Simulation summary

With r²SCAN+rVV10 on r²SCAN geometries, we obtain for an La atom dissolved interstitially in amorphous WO₃ (+3 charge state, average over supercells) (remark: not checked against measurements; a learned potential made the glass; may be too low, as a lower state was found; a lower path may be missing) an overall barrier to travel 10 Å from the most stable position of 2.35 eV. With r²SCAN+rVV10 on r²SCAN geometries, we obtain for H-free amorphous silicon oxycarbide (9% C) with one extra Ge atom (0 charge state, average over supercells) (remark: not checked against measurements; the glass is a bond-switching model) an overall barrier to travel 10 Å from the most stable position of 3.17 eV. With DD-PBE0 on r²SCAN geometries, we obtain for an Mo atom dissolved interstitially in amorphous As₂Se₃ (+1 charge state, average over supercells) (remark: the same calculation in r2SCAN missed its lab check; a learned potential made the glass; a saddle is unconfirmed; the guest binds to a flaw of the glass in some cells; a lower path may be missing) an overall barrier to travel 10 Å from the most stable position of 2.80 eV. Calculations on an extra W atom in amorphous Al3O3N (charge 0, mean over cells) with r2SCAN (remark: not checked against measurements; a learned potential made the glass; charge or spin leaves the guest in some cells; an electronic state is unsure; a lower path may be missing) yield an overall barrier to travel 10 Å from the most stable position of 4.43 eV. Calculations on an Sn atom dissolved interstitially in amorphous In₂O₃ (+4 charge state, average over supercells) with PBEsol on r²SCAN geometries (remark: not checked against measurements; a learned potential made the glass; a lower path may be missing) yield an overall barrier to travel 10 Å from the most stable position of 3.26 eV. Calculations on an Ti atom dissolved interstitially in amorphous Al₃O₃N (0 charge state, average over supercells) with DD-PBE0 on r²SCAN geometries (remark: not checked against measurements; a learned potential made the glass; charge or spin leaves the guest in some cells; an electronic state is unsure) yield an overall barrier to travel 10 Å from the most stable position of 3.37 eV. Calculations on an extra iridium atom in CH₂-bridged organosilicate glass (SiCOH) with a CH₂ bridge fraction of 0.25 (0 charge state, average over supercells) with PBEsol on r²SCAN geometries (remark: not checked against measurements; the glass is a bond-switching model; a saddle is unconfirmed; a lower path may be missing) yield an overall barrier to travel 10 Å from the most stable position of 3.32 eV. Calculations on an extra W atom in phosphosilicate glass with one P to eight Si (charge 0, mean over cells) with PBEsol on r²SCAN geometries (remark: not checked against measurements; the glass is a bond-switching model; a lower path may be missing) yield an overall barrier to travel 10 Å from the most stable position of 4.33 eV. With HSE06 on r²SCAN geometries, we obtain for a single Ca interstitial in silicon-rich amorphous SiN:H with 13% H content (0 charge state, average over supercells) (remark: not checked against measurements; the glass is a bond-switching model; charge or spin leaves the guest in some cells; a lower path may be missing) an overall barrier to travel 10 Å from the most stable position of 2.50 eV. Calculations on an Ga atom dissolved interstitially in amorphous Al₃O₃N (+1 charge state, average over supercells) with r2SCAN (remark: not checked against measurements; a learned potential made the glass; a lower path may be missing) yield an overall barrier to travel 10 Å from the most stable position of 2.98 eV. Calculations on an extra Ru atom in porous organosilicate glass (SiCOH) with two methyl groups to three Si (charge 0, mean over cells) with HSE06 on r²SCAN geometries (remark: not checked against measurements; the glass is a bond-switching model; an electronic state is unsure; a saddle is unconfirmed; a lower path may be missing) yield an overall barrier to travel 10 Å from the most stable position of 2.14 eV. Calculations on an Mo atom dissolved interstitially in amorphous TiSi₂O₆ (0 charge state, average over supercells) with r2SCAN (remark: not checked against measurements; a learned potential made the glass; charge or spin leaves the guest in some cells; an electronic state is unsure) yield an overall barrier to travel 10 Å from the most stable position of 2.74 eV. Calculations on an Co atom dissolved interstitially in amorphous ZrO₂ (+1 charge state, average over supercells) with HSE06 on r²SCAN geometries (remark: not checked against measurements; a learned potential made the glass) yield an overall barrier to travel 10 Å from the most stable position of 2.08 eV. Calculations on an Co atom dissolved interstitially in amorphous ZrSiO₄ (0 charge state, average over supercells) with HSE06 on r²SCAN geometries (remark: not checked against measurements; a learned potential made the glass; charge or spin leaves the guest in some cells) yield an overall barrier to travel 10 Å from the most stable position of 1.51 eV. Calculations on an Ru atom dissolved interstitially in amorphous Y₂O₃ (+2 charge state, average over supercells) with HSE06 on r²SCAN geometries (remark: not checked against measurements; a learned potential made the glass; may be too low, as a lower state was found; a lower path may be missing) yield an overall barrier to travel 10 Å from the most stable position of 3.45 eV. Calculations on an W atom dissolved interstitially in amorphous In₂O₃ (+6 charge state, average over supercells) with r²SCAN+rVV10 on r²SCAN geometries (remark: not checked against measurements; a learned potential made the glass; a saddle is unconfirmed; a lower path may be missing) yield an overall barrier to travel 10 Å from the most stable position of 6.81 eV. With r2SCAN, we obtain for an extra Rh atom in phosphosilicate glass with one P to eight Si (+1 charge state, average over supercells) (remark: not checked against measurements; the glass is a bond-switching model) an overall barrier to travel 10 Å from the most stable position of 1.23 eV. Calculations on an added Ir atom in a-SiN:H (H content 20 at.%) (+1 charge state, average over supercells) with PBEsol on r²SCAN geometries (remark: not checked against measurements; the glass is a bond-switching model; a lower path may be missing) yield an overall barrier to travel 10 Å from the most stable position of 4.03 eV. With HSE06 on r²SCAN geometries, we obtain for a single Ni interstitial in amorphous SiO₂ containing one OH group for every six Si atoms (0 charge state, average over supercells) (remark: not checked against measurements; the glass is a bond-switching model; a lower path may be missing) an overall barrier to travel 10 Å from the most stable position of 2.07 eV. Calculations on an Ir atom dissolved interstitially in amorphous CaMgSi₂O₆ (0 charge state, average over supercells) with HSE06 on r²SCAN geometries (remark: not checked against measurements; a learned potential made the glass) yield an overall barrier to travel 10 Å from the most stable position of 2.54 eV. Calculations on an extra Ti atom in amorphous LaAlO3 (charge +4, mean over cells) with HSE06 on r²SCAN geometries (remark: not checked against measurements; a learned potential made the glass; a lower path may be missing) yield an overall barrier to travel 10 Å from the most stable position of 4.18 eV. With r²SCAN+rVV10 on r²SCAN geometries, we obtain for one excess Ag atom in hydrogenated a-SiCN at 21 at.% H (0 charge state, average over supercells) (remark: not checked against measurements; the glass is a bond-switching model; charge or spin leaves the guest in some cells; the guest binds to a flaw of the glass in some cells; a lower path may be missing) an overall barrier to travel 10 Å from the most stable position of 2.17 eV. Calculations on an extra Zn atom in amorphous La2O3 (charge +2, mean over cells) with PBEsol on r²SCAN geometries (remark: not checked against measurements; a learned potential made the glass) yield an overall barrier to travel 10 Å from the most stable position of 1.96 eV. With r2SCAN, we obtain for an extra Ni atom in amorphous InGaZnO4 (charge +3, mean over cells) (remark: not checked against measurements; a learned potential made the glass; an electronic state is unsure; charge or spin leaves the guest in some cells) an overall barrier to travel 10 Å from the most stable position of 2.90 eV.